First-principles data

Calculations on perovskite BaZrO3 with 1 Zr for Ba and 1 Ba vacancy in 8 formula units (lowest arrangement found, stress-free, space group Pmm2) with r²SCAN+rVV10 (remark: not checked against measurements) yield an effective coordination number (ECoN) of Zr of 5.9, a largest deviation of Zr from its ideal lattice site of 0.74 Å and a largest deviation of O from its ideal lattice site of 0.72 Å.